First-principles data

HfTiP in P-62m, (0001) surface, ending in Ti3P2 over Hf3P by r²SCAN → work function 3.7 eV
TiCo₂B₄ in Immm, #71, (101) surface, terminated by Ti over B by r²SCAN → work function 3.5 eV
UNi2Ge2 in I4/mmm, (001) surface, ending in half a plane of U over Ge by r²SCAN → surface energy 1.6 J/m²
InAsSe₃ in Cmc2₁, #36, tin on the indium site by r2SCAN+rVV10 with HSE06 band edges (remark: further charges may be stable) → transition level above valence band (+1/-1) 0.86 eV, transition level below conduction band (+1/-1) 0.36 eV
Na₃AlH₆ in P2₁/c, #14, (101̄) surface, terminated by H over H, from the bulk band edges by r²SCAN → ionization potential 5.0 eV
6H-SiC in P63mc, C vacancy, site 2b at 1/3 2/3 0.04 by DD-RSH-CAM (remark: further charges may be stable) → transition level above valence band (+2/+1) 1.89 eV, transition level below conduction band (+2/+1) 1.25 eV, transition level above valence band (+1/0) 2.01 eV, transition level below conduction band (+1/0) 1.13 eV, transition level above valence band (0/-2) 3.02 eV, transition level below conduction band (0/-2) 0.12 eV
zinc-blende GaAs, complex of silicon on the gallium site and the arsenic vacancy by r²SCAN (remark: Si_Ga–v_As can rearrange into a lower defect; v_As can rearrange into a lower defect) → binding energy (positive if they attract) (Si_Ga(+1) + v_As(+1) → Si_Ga–v_As(+2)) -0.10 eV, binding energy (positive if they attract) (Si_Ga(+1) + v_As(-1) → Si_Ga–v_As(0)) 0.39 eV
β-Zr₂O(PO₄)₂, (100) surface, terminated by 2 O over Zr₂O₅P₂ by r²SCAN → filled surface states above valence top 0.41 eV, tensile surface stress averaged over directions 2.5 N/m
Sr6ScAl(BO3)6 in R-3, B vacancy by r2SCAN with HSE06 band edges → zero phonon line (electron capture at charge -2) 3.61 eV, relaxation energy (electron capture at charge -2) 1.39 eV, mean phonon energy (electron capture at charge -2) 53 meV, lower bound on the Huang Rhys factor (electron capture at charge -2) 26.1, classical barrier to nonradiative capture (electron capture at charge -2) 0.88 eV, emission peak if radiative (electron capture at charge -2) 2.21 eV
IrSbS4 in C2/m by HSE06 → calculated layer band gap 2.05 eV
Ca₃Zn₉Al₂ in Immm, #71, (011) surface, terminated by Zn over CaZnAl by r²SCAN → work function 3.6 eV
Cr₃PdN in P4̄m2, #115, (101) surface, terminated by half a layer of Cr over CrPdN by r²SCAN → mean surface energy 2.20 J/m², mean tensile surface stress averaged over directions 1.3 N/m
InSiO₃ in P3̄1m, #162, nitrogen on the oxygen site by r2SCAN with HSE06 band edges → transition level above valence band (0/-1) 2.06 eV, transition level below conduction band (0/-1) 2.30 eV
Sc2GeTe4 in C2/m by r2SCAN+rVV10 with HSE06 band edges → p type limit above valence band 0.26 eV, n type limit below conduction band 0.53 eV
Mg₅ZnO₆ in C2/m, #12, zinc self-interstitial by r2SCAN with HSE06 band edges (remark: further charges may be stable) → zero phonon line (hole capture at charge +1) 3.88 eV, relaxation energy (hole capture at charge +1) 1.19 eV, mean phonon energy (hole capture at charge +1) 74 meV, lower bound on the Huang Rhys factor (hole capture at charge +1) 15.9, classical barrier to nonradiative capture (hole capture at charge +1) 1.53 eV, emission peak if radiative (hole capture at charge +1) 2.70 eV
Zn₂GaPN₄ in I4̄, #82, carbon on the nitrogen site by r2SCAN with HSE06 band edges → transition level above valence band (+1/0) 0.64 eV, transition level below conduction band (+1/0) 3.24 eV, transition level above valence band (0/-1) 1.53 eV, transition level below conduction band (0/-1) 2.35 eV
CuPt-ordered InSb₀.₅As₀.₅ by r2SCAN+rVV10 → volume 31 Å³ per atom
CaNiP₂O₇ in P1̄, #2, (100) surface, terminated by O over O and O by r2SCAN+U → moment within spheres of topmost atoms (Ni) 1.70 μB
wurtzite AlSb in P6₃mc, #186, silicon on the aluminum site, optimal growth conditions for forming the defect by r2SCAN+rVV10 with HSE06 band edges → formation energy with Fermi level at valence band top (charge +1) 0.18 eV, formation energy with Fermi level at valence band top (charge 0) 1.47 eV, formation energy with Fermi level at valence band top (charge -1) 2.78 eV, formation energy with Fermi level at valence band top (charge -2) 4.87 eV
ordered PbZr₀.₂Ti₀.₈O₃ in Cmm2, #35, hydrogen at an interstitial site, optimal growth conditions for forming the defect by r2SCAN with HSE06 band edges → formation energy with Fermi level at valence band top (charge +1) -0.75 eV, formation energy with Fermi level at valence band top (charge -1) 4.75 eV
TaWIr6 in P-6m2, (0001) surface, ending in TaIr3 over WIr3 and, on the other side, ending in WIr3 over TaIr3 by r²SCAN → mean surface energy 2.84 J/m², mean tensile surface stress averaged over directions 4.4 N/m
KHg2RuBr8 in P-1 by r2SCAN+rVV10 → site moments (Ru) 0.77 μB
α-CoV2O6 in C2/m, (010) surface, ending in half a plane of CoV2O6 over CoV2O6 by r2SCAN+U → calculated gap at face 2.17 eV
K₂LiAlH₆ in R3̄m, #166, magnesium on the aluminum site, Wyckoff position 3a at (0, 0, 0), chemical potentials set by the host's decomposition phases by r2SCAN with HSE06 band edges → formation energy with Fermi level in mid gap 1.17 eV